Simulation summary

| Crystal | Space group | Case | Functional | Result | observed |
|---|---|---|---|---|---|
| Li3Sb | Fm-3m | +1.6% biaxial strain in the (001) plane, other dimensions held | LDA | calculated electronic band gap 0.7 eV | unstrained Li3Sb (β, Fm-3m): band gap 1.25 eV |
| zinc-blende GaAs | - | -1.2% uniaxial strain along [110] | GFN1-xTB (tight binding) | strain energy per atom 0.831 meV per atom; σ (uniaxial, tension positive) -0.950 GPa | - |
| BeZnSeTe | R3m | +2% uniaxial strain along [0001] | PBEsol | volume per atom 22 Å3/atom | - |
| NbSiC2 | P-4m2 | - | PET-OMAD-S (machine-learned potential) | Hill shear modulus 59.48 GPa; Young's modulus (Voigt–Reuss–Hill average) 162.3 GPa; c11 345.5 GPa; c12 80.89 GPa; c13 161.7 GPa; c33 304.3 GPa | - |